Simulation summary

MgTeO4 (Cmmm), compare: structure by PBEsol against the same structure => PBEsol energy above the lower-energy polymorph reported for this attempt 21 meV per atom
ThCl4 (No. 141), compare: structure by PBEsol against the same structure => PBEsol energy above the lower-energy polymorph reported for this attempt 14 meV per atom